Calculated properties

compound; symmetry; functional; result; lab value
zincblende silver iodide; -; r2SCAN meta-GGA; net magnetization 0.00 μB per atom; -
MnS; P63/mmc; HSE06 hybrid DFT; "largest local moment 4.40 Bohr magnetons; magnetization 0.00 T; E(lowest non-FM order) − E(FM) -149 meV per magnetic atom"; MnS (α, Fm-3m): ordered moment = 5 μB (for Mn, low temperature, neutron diffraction)
trigonal Hg6I5Cl; No. 156; HSE06 hybrid DFT; calculated direct band gap 1.54 eV; -
orthorhombic RhPdLiI6; No. 43; r²SCAN+rVV10; average volume per atom 31.9 Å³ per atom; -
cubic Mn4C; No. 221; r2SCAN meta-GGA; "mass per unit volume 6.02 g/cm3; energy relative to the most stable decomposition products -30 meV/atom; E_coh per atom 4.18 eV atom⁻¹; density of states at the Fermi level 0.42 per eV per atom"; -
tetragonal MnTi4Si3; No. 140; r2SCAN meta-GGA; average volume per atom 14.5 Å³ per atom; -
monoclinic MnNaF5; No. 12; r2SCAN meta-GGA; "mass per unit volume 3.05 g/cm3; energy relative to the most stable decomposition products 26 meV/atom; E_coh per atom 4.03 eV atom⁻¹"; -
cubic MoAlAc2O6; No. 225; r2SCAN meta-GGA; net magnetization 0.00 μB per atom; -
orthorhombic FeCdRb2F6; No. 71; r²SCAN+U; average volume per atom 15.8 Å³ per atom; -
monoclinic NiMgS4; No. 14; r2SCAN meta-GGA; ΔH_f -0.75 eV atom⁻¹; -
tetragonal Fe5MgAs3; No. 129; r2SCAN meta-GGA; average volume per atom 14.7 Å³ per atom; -
RbSiH3; P21/m; r²SCAN+rVV10; "mass per unit volume 2.20 g/cm3; energy relative to the most stable decomposition products 50 meV/atom; E_coh per atom 2.73 eV atom⁻¹"; -
tetragonal Cu2BiNaF8; No. 97; r2SCAN meta-GGA; "largest local moment 0.76 Bohr magnetons; magnetization 0.00 T; E(lowest non-FM order) − E(FM) -2 meV per magnetic atom"; -
Mg2Al4Si5O18; Cccm; r2SCAN meta-GGA; "mass per unit volume 2.50 g/cm3; energy relative to the most stable decomposition products -1 meV/atom; E_coh per atom 6.32 eV atom⁻¹"; density = 2.6 g/cm³ (cordierite)
cubic magnesium fluorosilicate (MgSiF6); No. 225; HSE06 hybrid DFT; calculated energy gap 10.02 eV; -
cubic antimony sulfide (Sb2S3); No. 220; r2SCAN meta-GGA; net magnetization 0.00 μB per atom; -